Simulation summary

HISS gives O_i point defect near the interface of a-HfO2 on a-Al2O3 (3.1 Å deep in the a-HfO2 layer measured from interface 1, with bonds to 2 Hf and 1 O when charged +2, and to 3 Hf when charged -2) (remark: one site in one model; shallow levels aren't counted; includes a wider rearrangement of the stack; the defect moves or rebonds away from this site) a q(EF = E_VBM), a-HfO2 of 2 e and a thermodynamically stable charge state for EF at the a-HfO2 CBM of -2 e.